First-principles data

With HSE06, we obtain for Ti_Ge in Ge (total magnetic moment 1 μB for q = -1 and 2 μB for q = -2, metastable configuration at q = -1) (remark: it has rearranged away from the named sites; a lower state was found; one charge would lose its carrier to a band; this level is far from its measurements; such energies were too low in their lab check) a vertical transition energy for radiative hole capture, initial charge state -2 of 0.78 eV.
Calculations on an adatom of Cl on free-standing monolayer 1T-ZrSe2 with HSE06 (remark: depends on the cell's size; not checked against measurements) yield an E_form (neutral, from Cl2 gas) of 0.27 eV.
With HSE06, we obtain for CaRhSn2 (Cmcm) (r2SCAN structure, axes a < c < b) a G/A (ballistic) across (001) of 0.374 ×10¹⁵ S/m², a G/A (ballistic) across (100) of 0.438 ×10¹⁵ S/m², a G/A (ballistic) across (010) of 0.308 ×10¹⁵ S/m², a G/A (ballistic) across (110) of 0.428 ×10¹⁵ S/m², a G/A (ballistic) across (101) of 0.430 ×10¹⁵ S/m² and a G/A (ballistic) across (011) of 0.375 ×10¹⁵ S/m².
Calculations on H_i–N_C in 4H-SiC (4H polytype, charge +1, spin 1/2, on the quasi-cubic site of C, about Cs symmetry, nucleus: Si with 4 C at 1.88 to 1.89 Å, 3.99 Å from the atom with the most spin) with PBEsol on HSE06 geometries (remark: this charge is never the stable one; the isotropic part lacks core polarization) yield an isotropic hyperfine constant a(²⁹Si) of -24.8 MHz and an axial component b of the ²⁹Si hyperfine tensor (A∥ = a + 2b) of -2.53 MHz.
With r²SCAN, we obtain for In at the Σ3 (112)[1-10] symmetric tilt grain boundary in fcc Cu (substituting on the most compressed Cu site, one solute atom per 0.63 nm²) (remark: this method missed its lab check) a ΔE_seg (bulk Cu substitutional reference, negative = exothermic segregation) of 0.26 eV.
Calculations on a slab model of the orthorhombic Pca21 HfO2 (011) surface (free-standing, 8 cation layers) (polar c direction, ε_∥ = +3% (biaxial), both faces bare, their signs taken from the polarization as cut) with r2SCAN+rVV10 (remark: not checked against measurements; the film left that phase as it relaxed, and what it became depends on the search) yield a CN_eff (cation layer 1 from the polarization's positive face) of 5.4, a CN_eff (cation layer 2 from the polarization's positive face) of 6.2, a CN_eff (cation layer 3 from the polarization's positive face) of 5.9, a CN_eff (cation layer 4 from the polarization's positive face) of 6.0, a CN_eff (cation layer 5 from the polarization's positive face) of 6.0 and a CN_eff (cation layer 6 from the polarization's positive face) of 5.9.
Calculations on gaseous ZrCl(NMe2) (name: chloro(dimethylamido)zirconium) with ωB97X-D3(BJ) (remark: a ground state's spin is unsure) yield a Hirshfeld charge on Zr of 0.40 e, a Hirshfeld charge on Cl of -0.27 e, a Hirshfeld charge on the NMe2 ligand of -0.13 e, a Hirshfeld spin population on the Zr atom of 1.89, a Hirshfeld spin population on the Cl atom of 0.04 and a Hirshfeld spin on the dimethylamide ligand of 0.08.
Calculations on an In atom (neighbours O at 2.09, 2.14, 2.15 and 2.23 Å; nearest metal In at 3.17 Å; 1.87 Å from the defect) with the most spin in its sphere at an O vacancy (charge +1; the missing O was bonded to 3 In; nearest metals In at 1.9 Å, In at 2.0 Å, In at 2.9 Å, In at 3.6 Å and In at 3.7 Å) in In2O3 with an amorphous structure with HSE06 on r2SCAN geometries (remark: a learned potential made the glass; it may ionize in a larger cell; this form is never the stable one in HSE06) yield a local s spin magnetization inside the PAW sphere of 0.086 electrons, a p-electron spin moment of the atom within its PAW sphere of 0.049 electrons and a d-orbital spin population in the atom's PAW sphere of 0.007 electrons.
With r2SCAN-D4/SMD//B3LYP-D4 with 12 explicit outer waters, we obtain for the ionization equilibrium [Zn(H3SiO4)(H2O)5]⁺ ⇌ H⁺ + [Zn(H3SiO4)(OH)(H2O)4] in aqueous media (ligand, in any protonation state: silicate) (remark: the same calculation in ωB97M-V/SMD missed its lab check; the method's mean absolute error on like measurements is 2.6 log units) a pKa (25 °C) of 6.4.
Calculations on Zn_Ti in tetragonal perovskite PbTiO3 with HSE06 (remark: this charge state isn't settled) yield a d_min(Zn–O), q = 0 of 1.97 Å, an off-center displacement of Zn (charge state 0) of 0.12 Å, a d_min(Zn–O), q = -2 of 1.93 Å and an off-center displacement of Zn (charge state -2) of 0.17 Å.
With ωB97X-D3(BJ), we obtain for gaseous Ir(O)H (name: hydridooxoiridium) a harmonic vibrational frequency of mode 1 of 3 (ascending order) of 567 1/cm, a harmonic vibrational frequency of mode 2 of 3 (ascending order) of 1022 1/cm and a harmonic vibrational frequency of mode 3 of 3 (ascending order) of 2318 1/cm.
Calculations on the aqueous conversion of [Co(OH)2(H2O)4]⁺ (octahedral, singlet) to [Co(OH)2(H2O)3]⁺ (trigonal bipyramidal, quintet) (reaction balanced with liquid water) with r2SCAN-D4/SMD//B3LYP-D4 with no outer waters (remark: not checked against measurements) yield a standard free energy change ΔG° at 25 °C of -2.0 kJ/mol.